DFT results

OFR2 gives CoAu2Ga2 (P3m1) an E_form of -0.05 eV per atom.